DFT results

| crystal | space group | case | theory | remark | formation enthalpy [eV atom⁻¹] | lab value |
|---|---|---|---|---|---|---|
| Co4GaGe3 | R3 | - | r2SCAN | doubtful: it includes the strain energy of another functional's geometry | -0.11 | - |
| Zn4Te3S | Cc, No. 9 | P1 order with 42% unlike pairs | LAK | doubtful: it includes the strain energy of another functional's geometry | -0.65 | - |
| Ag2TaNbO6 | R-3 | - | PBE | doubtful: it includes the strain energy of another functional's geometry | -1.94 | - |
| Pb2SnTiO6 | Fm-3m, No. 225 | - | PBEsol | - | -1.89 | - |
| TiO2 | Fd-3m, No. 227 | - | LDA | doubtful | -3.18 | TiO2 (phase not stated): formation enthalpy = -939.7 kJ/mol (298.15 K) |
| La3Mn5HfO14 | P321, No. 150 | - | PBE+U | - | -2.76 | - |
| In2PAs | Cm, No. 8 | - | PET-OMat-S (machine-learned potential) | - | -0.23 | - |
| Co4GeSi3 | R3, No. 146 | - | PBEsol | doubtful: it includes the strain energy of another functional's geometry | -0.59 | - |
| Fe2PtNi | R-3m, No. 166 | - | SevenNet-0 (machine-learned potential) | - | 0.04 | - |
| AgTlSTe | P1, No. 1 | - | PBE | - | -0.11 | - |
| PrPd2Sb2 | I4/mmm, No. 139 | - | r2SCAN | doubtful: it includes the strain energy of another functional's geometry | -0.90 | - |
| GaPb2BiO6 | Fm-3m, No. 225 | - | PBE | - | -1.09 | - |
| Al2TeSe | R3m, No. 160 | - | PBE+D3(BJ) | - | -0.44 | - |
| Ca2TiRuO6 | P4/mmm | - | SevenNet-0 (machine-learned potential) | - | -2.42 | - |
| ZrTiN2 | P-3m1, No. 164 | - | PBEsol | - | -1.61 | - |
| HfZrTiO6 | Imm2, No. 44 | - | PBEsol | - | -3.33 | - |
| KLaTi2O6 | P4/mmm | - | vdW-DF | doubtful: it includes the strain energy of another functional's geometry | -3.28 | - |
| ZnGeTe2 | P4/mmm, No. 123 | - | r2SCAN | - | -0.12 | - |
| LiCS2 | P21/c, No. 14 | - | SevenNet-0 (machine-learned potential) | - | -0.37 | - |
| NbZrC2 | P4/nmm | - | r2SCAN | doubtful: it includes the strain energy of another functional's geometry | -0.87 | - |
| Cu2MgSiO4 | P-3m1, No. 164 | - | SevenNet-l3i5 (machine-learned potential) | - | -1.39 | - |
| NbWCo4 | P-6m2, No. 187 | - | r2SCAN | doubtful: a missing or small moment may come from starting with too little spin, or none | 0.09 | - |
| BaSrTi2O6 | Pm | - | revTPSS | doubtful: it includes the strain energy of another functional's geometry | -3.15 | - |
| cubic perovskite BaCrO3 | - | - | MS2 | not the ground state | -2.53 | - |